delafossite CuLaO2 (R-3m) / PBEsol (remark: doubtful) / harmonic mean of the directional hole effective masses 1.940 mₑ